Compound  Space group  Method  Result
Zr3RhAu2Al3  P-62m  r2SCAN meta-GGA  field gradient Vzz (Al) -1.25 ×10²¹ V/m²; field gradient's asymmetry (Al) 0.41; quadrupole coupling size (Al) 4.41 MHz; highest NQR line (Al) 1.28 MHz
Al$_{8}$AgY$_{2}$  P4/mmm  r2SCAN meta-GGA  field gradient Vzz (Y) -0.04 ×10²¹ V/m²; field gradient's asymmetry (Y) 0.00; field gradient Vzz (Ag) 1.68 ×10²¹ V/m²; field gradient's asymmetry (Ag) 0.00
C$_{14}$H$_{16}$CdCl$_{4}$N$_{2}$  P2$_{1}$/c  r²SCAN+rVV10  field gradient Vzz (N) 2.50 ×10²¹ V/m²; field gradient's asymmetry (N) 0.05; quadrupole coupling size (N) 1.24 MHz; highest NQR line (N) 0.942 MHz; field gradient Vzz (Cd) -4.79 ×10²¹ V/m²; field gradient's asymmetry (Cd) 0.23
InPt$_{2}$Mg  Pmm2  r2SCAN meta-GGA  field gradient Vzz (Mg) -0.15 ×10²¹ V/m²; field gradient's asymmetry (Mg) 0.49; quadrupole coupling size (Mg) 0.730 MHz; highest NQR line (Mg) 0.210 MHz; field gradient Vzz (In) 5.73 ×10²¹ V/m²; field gradient's asymmetry (In) 0.02
SnAsSe3  P63mc  r²SCAN+rVV10  field gradient Vzz (Sn) -0.48 ×10²¹ V/m²; field gradient's asymmetry (Sn) 0.00; field gradient Vzz (As) -1.30 ×10²¹ V/m²; field gradient's asymmetry (As) 0.00; quadrupole coupling size (As) 9.78 MHz; highest NQR line (As) 4.89 MHz
C7H11N3O2S  P-1  r²SCAN+rVV10  field gradient Vzz (S) -24.0 ×10²¹ V/m²; field gradient's asymmetry (S) 0.65; quadrupole coupling size (S) 40.3 MHz; highest NQR line (S) 21.5 MHz
ScFe2RuC  P4/mmm  r2SCAN meta-GGA  field gradient Vzz (Ru) -10.6 ×10²¹ V/m²; field gradient's asymmetry (Ru) 0.00; quadrupole coupling size (Ru) 118 MHz; highest NQR line (Ru) 35.4 MHz; field gradient Vzz (C) -0.40 ×10²¹ V/m²; field gradient's asymmetry (C) 0.00
UBa$_{2}$Rb$_{3}$S$_{6}$  C2/m  r²SCAN+rVV10  field gradient Vzz (Ba) 8.28 ×10²¹ V/m²; field gradient's asymmetry (Ba) 0.04; quadrupole coupling size (Ba) 47.3 MHz; highest NQR line (Ba) 23.6 MHz
RaPb5Br12  C2/m  r²SCAN+rVV10  field gradient Vzz (Ra) 11.0 ×10²¹ V/m²; field gradient's asymmetry (Ra) 0.02
SnAu$_{4}$Mg$_{2}$Y  R$\bar{3}$m  r2SCAN meta-GGA  field gradient Vzz (Y) -1.97 ×10²¹ V/m²; field gradient's asymmetry (Y) 0.00; field gradient Vzz (Mg) 1.96 ×10²¹ V/m²; field gradient's asymmetry (Mg) 0.00; quadrupole coupling size (Mg) 9.45 MHz; highest NQR line (Mg) 2.84 MHz
GaMoTi  I4/mmm  r2SCAN meta-GGA  field gradient Vzz (Ti) -2.60 ×10²¹ V/m²; field gradient's asymmetry (Ti) 0.00; quadrupole coupling size (Ti) 15.5 MHz; highest NQR line (Ti) 3.33 MHz; field gradient Vzz (Mo) -4.23 ×10²¹ V/m²; field gradient's asymmetry (Mo) 0.20
BiAu$_{2}$Sr$_{5}$  I4/mcm  r2SCAN meta-GGA  field gradient Vzz (Bi) 4.55 ×10²¹ V/m²; field gradient's asymmetry (Bi) 0.00; quadrupole coupling size (Bi) 46.4 MHz; highest NQR line (Bi) 7.74 MHz
Sc$_{5}$KSe$_{8}$  C2/m  r²SCAN+rVV10  field gradient Vzz (K) -1.34 ×10²¹ V/m²; field gradient's asymmetry (K) 0.90; quadrupole coupling size (K) 1.96 MHz; highest NQR line (K) 1.10 MHz
PbMnO3  P2/c  r²SCAN+U+rVV10  field gradient Vzz (Pb) -19.6 ×10²¹ V/m²; field gradient's asymmetry (Pb) 0.45
InMg$_{11}$La  C2/m  r2SCAN meta-GGA  field gradient Vzz (La) 3.79 ×10²¹ V/m²; field gradient's asymmetry (La) 0.31; quadrupole coupling size (La) 18.9 MHz; highest NQR line (La) 4.01 MHz; field gradient Vzz (In) -3.83 ×10²¹ V/m²; field gradient's asymmetry (In) 0.82
CdLiSbF$_{6}$  P312  r2SCAN meta-GGA  field gradient Vzz (Sb) -1.17 ×10²¹ V/m²; field gradient's asymmetry (Sb) 0.00; quadrupole coupling size (Sb) 15.3 MHz; highest NQR line (Sb) 4.60 MHz; field gradient Vzz (F) 7.27 ×10²¹ V/m²; field gradient's asymmetry (F) 0.72